First-principles data

At the r²SCAN+rVV10 level, an isolated Cu adatom on a monolayer of Zn grown pseudomorphically on Cu(100) (remark: the added element's arrangement is assumed) shows a distance to the nearest Zn atom (at the easiest hop's saddle) of 2.33 Å, a height above the clean surface's outermost atom (at the easiest hop's saddle) of 1.86 Å, a Bader charge (at the easiest hop's saddle) of -0.11 e and a magnitude of its Hirshfeld spin moment (at the easiest hop's saddle) of 0.00 μB.